First-principles data

Fe2Ni4GeSi (P4/mmm), +2% equibiaxial strain in (001) by DFT (LDA) -> strain normal to the (001) plane -2.871 %
Y2RhZn (P4/mmm), -3% biaxial strain in the (001) plane by DFT-PBE -> strain normal to the (001) plane 3.734 %
Pb2FeNbO6 (P4/mmm), +0.8% biaxial strain in the (001) plane by DFT-r2SCAN -> strain normal to the (001) plane -0.689 %
AgCuO2 (C2/m), -2% equibiaxial strain in (001) by DFT-PBE (remark: doubtful: the result may have an error that comes from the set-up or the analysis) -> strain normal to the (001) plane 3.500 %
Pb2TiNbO6 (P4/mmm), -1.5% equibiaxial strain in (001) by DFT-PBE -> strain normal to the (001) plane 1.185 %
Fe9CoPd2 (P4/mmm), +0.75% equibiaxial strain in (001) by DFT-PBEsol -> strain normal to the (001) plane -1.158 %
BaSrZr2O6 (P4/mmm), +1.5% equibiaxial strain in (001) by DFT-PBE -> strain normal to the (001) plane -0.722 %
Al5As4Sb (I-4m2), -0.5% equibiaxial strain in (001) by DFT-PBEsol -> strain normal to the (001) plane 0.511 %
Ba2HfPbO6 (P4/mmm), +0.75% biaxial strain in the (001) plane by DFT-PBEsol -> strain normal to the (001) plane -0.401 %
MnPt5Ni6 (P4/mmm), +1% equibiaxial strain in (001) by DFT-r2SCAN -> strain normal to the (001) plane -1.518 %
Sr2CdAlBi4 (I-4m2), -1.5% equibiaxial strain in (001) by DFT-PBE -> strain normal to the (001) plane 2.077 %
Cu (Fm-3m), +0.8% biaxial strain in the (001) plane by DFT-PBE (remark: doubtful) -> strain normal to the (001) plane -1.147 %